Simulation summary

Formula; Case; Functional; Weight of S-centered 3p orbitals in the relaxed anion's excess-electron orbital [%]; Weight of O-centered 2p orbitals in the relaxed anion's excess-electron orbital [%]; √⟨r²⟩ of the excess-electron orbital at the anion's equilibrium structure [angstrom]
gaseous S(OEt)2; name: diethoxosulfur; ωB97M-V//ωB97X-D3(BJ); 59; 32; 1.7